First-principles data

At the DFT (r2SCAN) level, the (100) surface of NaS<sub>4</sub>SiSr<sub>4</sub> (space group P-42m) shows a surface energy of 0.39 J/m2.

According to r2SCAN+rVV10, AlBe₂AgTe₄(001) surface (space group I4̄2m) has a surface energy of 0.58 J/m2.